Calculated properties

Calculations on thermal ALD of Cu on Cu(111) from Cu(P(CH3)3)Cp, then NH3, then H2 (doses: 10 Pa for 2 s then 100 Pa for 10 s then 100 Pa for 10 s, with 5 s purges) with a mean-field microkinetic model on optB88-vdW//rev-vdW-DF2 (worse than guessing on published processes) (remark: this model missed its lab check; the precursor already loosens a ligand as it lands; the model has no sink for the precursor's carbon, so any that stays limits growth) yield a lower limit of the ALD temperature window (scanned from 50 to 400 °C) of 125 °C.